[WC] pyrite-type PdAs2 (remark: doubtful: it includes the strain energy of another functional's geometry): formation enthalpy = -0.30 eV atom⁻¹
[PBEsol] pyrite-type FeTe2 in Pa-3 (remark: doubtful): formation enthalpy = -0.23 eV atom⁻¹ [measured: FeTe2 (ε, Pnnm): formation enthalpy -17.3 kcal/mol (298 K)]
[PBE] chalcopyrite AgGaTe2: formation enthalpy = -0.25 eV atom⁻¹ [measured: formation enthalpy -140.2 kJ/mol]
[LDA] tetragonal Ti2NbCN2 in I4/mmm, #139: formation enthalpy = -1.62 eV atom⁻¹
[LDA] tetragonal TaRuN in P4/nmm, #129: formation enthalpy = -0.83 eV atom⁻¹
[PET-MAD-S 1.6 (machine-learned potential)] rhombohedral AlTaC2 in R-3m, #166: formation enthalpy = -0.27 eV atom⁻¹
[PET-MAD-S 1.6 (machine-learned potential)] tetragonal NbTa3 in P4/mmm, #123: formation enthalpy = 0.00 eV atom⁻¹
[r2SCAN] Sr2PbO3 in Immm: formation enthalpy = -2.19 eV atom⁻¹
[optB88-vdW] tetragonal Nb3CN2 in I4/mmm, #139 (remark: doubtful: it includes the strain energy of another functional's geometry): formation enthalpy = -1.04 eV atom⁻¹
[vdW-DF] tetragonal Ti2CuAl in P4/mmm, #123: formation enthalpy = -0.25 eV atom⁻¹
[MACE-MPA-0 (machine-learned potential)] trigonal ScInAlN3 in P3m1, #156: formation enthalpy = -0.91 eV atom⁻¹
[r2SCAN] rhombohedral NaTaAs2 in R-3m, #166: formation enthalpy = -0.53 eV atom⁻¹